First-principles data

Fe5Pt3 in Cmmm, orthorhombic | PBE | formation energy from the elements -0.1 eV/atom
zinc-blende ZnO, ε_biax = -1.5% in the (111) plane | LDA+U | theoretical direct gap E_g,dir 1.504 eV; vs experiment: unstrained ZnO (zinc blende, F-43m): band gap = 3.27 eV
Ca2Y2CSb2 in P-6m2, hexagonal | PET-MAD-S 1.6 (machine-learned potential) | frequency of the lowest Γ-point optical mode (negative values denote imaginary frequencies) 70.22 cm-1
Li4AgF5 in C2/m, monoclinic | PBE (remark: doubtful) | m_h* (harmonic average over directions) 8.617 m0
AgCl in F-43m, +3% uniaxial strain along [110], other dimensions held | PBE | frequency of the lowest Γ-point optical mode (negative values denote imaginary frequencies) 106.4 cm-1 | average high-frequency dielectric constant 3.691 | directionally averaged long-wavelength refractive index 1.921; vs experiment: unstrained AgCl (Fm-3m): refractive index = 2 (rounded); unstrained AgCl (NaCl type, Fm-3m): electronic permittivity = 4.04
CuGe2N3 in Cmc2_1, orthorhombic, ε_biax = -0.8% in the (001) plane | PET-MAD-S 1.6 (machine-learned potential) | E(ε) − E(0) 1.672 meV atom⁻¹ | average in-plane stress (σ_xx + σ_yy)/2 (tensile > 0) -2.972 GPa
CuAlSiSe4 in Aem2, orthorhombic | LDA (remark: doubtful: it includes the strain energy of another functional's geometry) | energy relative to the I-4 ordering 107.6 meV atom⁻¹
ScAl5N6 in R3, rhombohedral | PBE (remark: without LO-TO splitting) | highest-frequency Γ mode without LO–TO splitting 730 cm-1
quartz (silicon dioxide) in P3_121, trigonal, ε_biax = +2% in the (11-20) plane | PBE | E(ε) − E(0) 2.869 meV atom⁻¹ | average in-plane stress (σ_xx + σ_yy)/2 (tensile > 0) 1.958 GPa
In3SbP2 in Cc, monoclinic | revTPSS (remark: doubtful: so small a gap may close between the k-points) | theoretical VBM–CBM gap 0.1 eV
SiGe in P1, triclinic, P = 5 GPa | PBE | volume 19 Å³/atom
Mn2Fe4CdPb in R-3m, rhombohedral | LDA | average DOS within approximately ±0.2 eV of the Fermi level 1.449 states/eV per atom | spin polarization near the Fermi level -35.17 % | largest on-site spin moment 2.491 Bohr magnetons